Simulation summary

compound, symmetry, case, method, remark, result
cubic PdSe2, -, "(001)-oriented surface, film 6.3 angstroms in thickness", RPBE, -, D(E) averaged from about 0.2 eV below to about 0.2 eV above E_F 0.239 states/eV per atom
AgTlSe, #62, "(010)-oriented surface, film 9.2 angstroms in thickness", r²SCAN, -, E_vac − E_CBM 3.4 eV
AgCrTe2, #160, "neutral interstitial C atom (C(i)), relative to the pure elements, supercell of 28 atoms", r²SCAN, doubtful: it includes the strain energy of another functional's geometry, formation enthalpy 3.5 eV
NaCl-type CsCl, -, "(001)-oriented surface, film 10.6 angstroms in thickness", rVV10, -, E_vac − E_CBM 1.5 eV
GaAlNAs, #156, "Si-on-Ga substitution (SiGa) (4-fold site), 1 out of 8", PBEsol, -, substitutional energy 0.5 eV
CsFe2SiAs, #107, "(100)-oriented surface, film 5.5 angstroms in thickness", PBEsol, -, magnetic moment per atom 0.8 μ_B/atom
Pb6Te2SSe3, #8, -, r²SCAN, -, ρ 7.596 g/cm^3; average nearest-neighbour interatomic distance 2.941 angstrom; unit cell dimension a 17.45 angstrom; lattice constant b 4.340 angstrom; unit-cell edge length c 11.00 angstrom; interaxial angle β in the conventional cell 111.9 degrees
GaAl2Sb3, #156, "(11-20)-oriented surface, film 4.4 angstroms in thickness", HSE06@PBE, -, E_vac − E_VBM 5.4 eV